| Formula | System | Theory | Remark | Result |
|---|---|---|---|---|
| the aqueous cleavage of the Si-O bond of Si(OH)3-OSO2OH (a cluster model of SiO2 in sulfuric acid) by water (helped by H3PO4) | 3 further explicit waters, etchant at 1 mol/L, an alternative to the lowest path found, associative path | LC-ωPBE-D3(BJ)/SMD//B3LYP-D4 | this method missed its lab check | Gibbs energy barrier at 25 °C (largest rise from the reactants or any minimum reached first) 41.6 kJ/mol |
| H3PO4-assisted Si(OH)2F-NHSiH3 + H2O reaction (aqueous Si–N cleavage, silicon nitride cluster model) | 3 extra explicit H2O, [etchant] = 1 M, associative pathway | PBE0-D3(BJ)/SMD//B3LYP-D4 | this method missed its lab check; ωB97M-V's Si-N barriers are far below those from measured etch rates | Gibbs energy barrier at 25 °C (largest rise from the reactants or any minimum reached first) 37.7 kJ/mol; log10 of the Eyring rate per bond in s⁻¹ (25 °C, 1 mol/L of etchant) 6.2 |
| aqueous cleavage of the Si-Si bond of SiH3-SiH3 (a cluster model of silicon) by water (helped by HF) | microsolvated by 3 additional H2O, c(etchant) = 1 mol/L, direct path without an adduct | r²SCAN-D4/SMD//B3LYP-D4 | this method missed its lab check | Gibbs energy barrier at 25 °C (largest rise from the reactants or any minimum reached first) 133.5 kJ/mol; log10 of the Eyring rate per bond in s⁻¹ (25 °C, 1 mol/L of etchant) -10.6 |
| Ge–H oxidation reaction between the germanium model cluster Ge(GeH3)F2-H and H2O2 in water | etchant conc. 1 M, 3 added explicit waters, alternate to the lowest path located, single-step oxidation mechanism | PBE0-D3(BJ)/SMD//B3LYP-D4 | this method missed its lab check; a closed shell was kept, though an open one is lower; ωB97M-V's barriers for Ge and SiGe are far above those from measured etch rates | Gibbs energy barrier at 25 °C (largest rise from the reactants or any minimum reached first) 138.0 kJ/mol |
| the aqueous cleavage of the Ge-Si bond of Ge(SiH3)F2-SiH3 (a cluster model of SiGe) by water | 3 further explicit waters, in pure water, direct path with no adduct | r²SCAN-D4/SMD//B3LYP-D4 | this method missed its lab check; ωB97M-V's barriers for Ge and SiGe are far above those from measured etch rates | Gibbs energy barrier at 25 °C (largest rise from the reactants or any minimum reached first) 149.7 kJ/mol; log10 of the Eyring rate per bond in s⁻¹ (25 °C, in pure water) -13.4 |
| OH⁻-mediated Si–N bond breaking in the SiF3-N(SiH3)2 cluster model of silicon nitride in water | 1 M etchant, 3 more waters treated explicitly, associative channel, distinct from the lowest-lying path found | ωB97M-V/SMD//B3LYP-D4 | this method missed its lab check; rough, as a constrained structure stands in for a saddle; ωB97M-V's Si-N barriers are far below those from measured etch rates | Gibbs energy barrier at 25 °C (largest rise from the reactants or any minimum reached first) 86.8 kJ/mol |
| aqueous cleavage of the Si-N bond of Si(NH2)3-N(SiH3)2 (a cluster model of silicon nitride) by water (helped by NH4⁺) | 3 extra explicit H2O, [etchant] = 1 M, associative pathway | PBE0-D3(BJ)/SMD//B3LYP-D4 | this method missed its lab check; probably overstates the barrier, as another protonated group would leave first; another path, with a much lower barrier, may be taken instead; ωB97M-V's Si-N barriers are far below those from measured etch rates | Gibbs energy barrier at 25 °C (largest rise from the reactants or any minimum reached first) 75.7 kJ/mol; log10 of the Eyring rate per bond in s⁻¹ (25 °C, 1 mol/L of etchant) -0.5 |
| Si–Ge bond oxidation in SiH2(OH)-GeH3 (SiGe model cluster) by aqueous HO2⁻ | stepwise oxidative pathway, 1 M etchant, 3 added explicit waters | LC-ωPBE-D3(BJ)/SMD//B3LYP-D4 | this method missed its lab check; ωB97M-V's barriers for Ge and SiGe are far above those from measured etch rates | Gibbs energy barrier at 25 °C (largest rise from the reactants or any minimum reached first) 52.6 kJ/mol; log10 of the Eyring rate per bond in s⁻¹ (25 °C, 1 mol/L of etchant) 3.6 |
| Si–Si bond cleavage by water in the Si cluster model Si(OH)F2-SiH3 in the aqueous phase | neat H₂O, associative path, 3 added explicit H₂O | ωB97M-V/SMD//B3LYP-D4 | this method missed its lab check | Gibbs energy barrier at 25 °C (largest rise from the reactants or any minimum reached first) 93.3 kJ/mol; log10 of the Eyring rate per bond in s⁻¹ (25 °C, in pure water) -3.6 |
| the aqueous cleavage of the Si-O bond of Si(OSiH3)(OH)2-OSiH3 (a cluster model of SiO2) by H3PO4 with H3O⁺ | 3 further explicit waters, etchant at 1 mol/L, its parts already together, an alternative to the lowest path found, associative path | r²SCAN-D4/SMD//B3LYP-D4 | this method missed its lab check | Gibbs energy barrier at 25 °C (largest rise from the reactants or any minimum reached first) 66.9 kJ/mol |
| splitting of the SiF2-Si bond by H2O at a (100)-type edge atom of a water-solvated ten-atom silicon cage with dangling bonds saturated by hydrogen | neat H₂O, associative path, 3 added explicit H₂O | LC-ωPBE-D3(BJ)/SMD//B3LYP-D4 | this method missed its lab check | Gibbs energy barrier at 25 °C (largest rise from the reactants or any minimum reached first) 70.8 kJ/mol; log10 of the Eyring rate per bond in s⁻¹ (25 °C, in pure water) 0.4 |
| Si-O acid hydrolysis of Si(NHSiH3)2(OH)-OSiH3 (SiON cluster model) by H3O⁺(aq) | 3 extra explicit H2O, [etchant] = 1 M, associative pathway | ωB97M-V/SMD//B3LYP-D4 | this method missed its lab check | Gibbs energy barrier at 25 °C (largest rise from the reactants or any minimum reached first) 60.5 kJ/mol; log10 of the Eyring rate per bond in s⁻¹ (25 °C, 1 mol/L of etchant) 2.2; log10 of the second-order Eyring rate constant per bond in L mol⁻¹ s⁻¹ (25 °C, dilute limit) 2.2 |
| wet-etch step in which F⁻(aq) cleaves the Ge-Ge bond of Ge(SiH3)2(OH)-GeH3 (cluster model of SiGe) | microsolvated by 3 additional H2O, c(etchant) = 1 mol/L, direct path without an adduct | PBE0-D3(BJ)/SMD//B3LYP-D4 | this method missed its lab check; ωB97M-V's barriers for Ge and SiGe are far above those from measured etch rates | Gibbs energy barrier at 25 °C (largest rise from the reactants or any minimum reached first) 130.8 kJ/mol; log10 of the Eyring rate per bond in s⁻¹ (25 °C, 1 mol/L of etchant) -10.1 |
| wet-etch reaction in which aqueous OH⁻ breaks the Si-Si bond of silicon modeled as a SiH2(OH)-SiF3 cluster | 3 additional explicit water molecules, 1 M etchant, direct pathway without an adduct, not the lowest path found | ωB97M-V/SMD//B3LYP-D4 | this method missed its lab check | Gibbs energy barrier at 25 °C (largest rise from the reactants or any minimum reached first) 52.8 kJ/mol |
| aqueous cleavage of the Si-Si bond of SiH(OH)-SiH2 in the ring SiH(OH)(SiH2)4 (a cluster model of amorphous silicon) by HF2⁻ | 3 extra explicit H2O, [etchant] = 1 M, associative pathway | ωB97M-V/SMD//B3LYP-D4 | this method missed its lab check | Gibbs energy barrier at 25 °C (largest rise from the reactants or any minimum reached first) 47.7 kJ/mol; log10 of the Eyring rate per bond in s⁻¹ (25 °C, 1 mol/L of etchant) 4.4; log10 of the second-order Eyring rate constant per bond in L mol⁻¹ s⁻¹ (25 °C, dilute limit) 4.4 |
| aqueous cleavage of the Si-O bond of Si(SiH3)3-OH (a cluster model of silicon) by F⁻ | 3 extra explicit H2O, [etchant] = 1 M, associative pathway | ωB97M-V/SMD//B3LYP-D4 | this method missed its lab check | Gibbs energy barrier at 25 °C (largest rise from the reactants or any minimum reached first) 79.6 kJ/mol; log10 of the Eyring rate per bond in s⁻¹ (25 °C, 1 mol/L of etchant) -1.1; log10 of the second-order Eyring rate constant per bond in L mol⁻¹ s⁻¹ (25 °C, dilute limit) -1.1 |